Computed values

formula, system, theory, remark, energy relative to the bulk β (C2/m) phase and free H2O at 0 K [meV per cation]
unsupported slab model of β-Ga₂O₃(001) built from 6 cation layers of the C2/m crystal, "indices based on a 12.2 × 3.0 × 5.8 Å unit cell, 2×1 supercell, coverage of 2 H₂O per 37 Å² on each side", LDA on r2SCAN+rVV10 geometries, not checked against measurements, -76.2